DFT results

At the MS-B86bl level, fluorite-type SnO$_2$ (Fm-3m, No. 225) shows an energy relative to the Pbcn structure of 241.0 meV/atom.